Calculated properties

ZrSe2 in P2_1/c, no. 14; DFT (LDA); volume: 22 Å³ per atom